First-principles data

In$_{2}$Se$_{4}$Zn in P-42m, #111, neutral Zn vacancy (VZn), 28-atom cell, from the pure elements / PBEsol / formation enthalpy 3.0 eV
Ir$_{3}$NiSi$_{2}$ in P-4m2, #115 / SCAN+rVV10 / electronic DOS in a window of about ±0.4 eV centered on the Fermi energy 0.591 states/eV per atom
CsCrSe2 in R-3m, Cl substituting for Se, 1 in 14 / r2SCAN+rVV10 (remark: doubtful: it includes the strain energy of another functional's geometry) / substitution energy E$_{sub}$ -0.4 eV
Al$_{2}$As$_{3}$B in I-4m2, #119, (100) surface, 9.4 Å film / LDA (remark: doubtful: it includes the strain energy of another functional's geometry) / surface formation energy 0.9 J m⁻²